Simulation summary

formula & system & functional & remark & log10 of the rate constant in s⁻¹ (200 °C) & log10 of the rate constant in s⁻¹ (300 °C) & log10 of the rate constant in s⁻¹ (400 °C) \\
\hline
inward transport of O at the Si-terminated C49-TiSi$_2$(021) surface & axes a < c < b, 1.2 O atoms/nm², from its most stable site up to 2.37 Å deep to that 2.37 to 4.73 Å deep & rev-vdW-DF2 + harmonic transition-state theory & not checked against measurements; the real surface would probably be partly covered by its own adatoms; metastable, as a structure with a displaced host atom lies lower & 1.6 & 3.6 & 5.0 \\
inward N diffusion at the FM Co(0001) surface & θ_N = 4.2 nm⁻² (2 atoms/cell), least-bound atom, IS: lowest subsurface minimum at depth ≤ 2.15 Å, FS: lowest minimum at depth 2.15–4.3 Å, rest of the adlayer still adsorbed & r2SCAN+rVV10 + harmonic transition-state theory on rescaled rev-vdW-DF2 geometries and vibrations & not checked against measurements & -4.1 & -1.1 & 1.0 \\
O penetration into stepped Ru(10-15) & 5 O adatoms per cell (4.9 per nm²), the least tightly bound one going from its lowest-energy adsorbed state to its lowest-energy absorbed state up to 2.15 Å deep, the rest staying on the surface & BEEF-vdW + harmonic transition-state theory on rescaled rev-vdW-DF2 geometries and vibrations & not checked against measurements & -8.8 & -5.0 & -2.3 \\